First-principles data

When KNaZrCl6 [I-4] is calculated with r2SCAN+D3(BJ)-ATM, the frequency of the highest optical mode at Γ in the computed cell is 332.2 cm⁻¹. We ran M05-2X on CsNaMg2P2 [P4mm] and found that its calculated energy gap is 3.47 eV. We ran SG4 on LaHfRh2 [P4/mmm] and found that its average DOS within approximately ±0.2 eV of the Fermi level is 0.810 states/eV per atom, its average Fermi velocity is 3.287 10⁵ m/s, its Voigt–Reuss–Hill shear modulus is 34.34 GPa, its E_Hill is 94.84 GPa, its elastic stiffness c11 is 179.9 GPa and its elastic stiffness c12 is 102.9 GPa. When CsZnAs [P4/nmm] is calculated with LDA (remark: without LO-TO splitting), the highest-frequency Γ mode without LO–TO splitting is 218 cm⁻¹.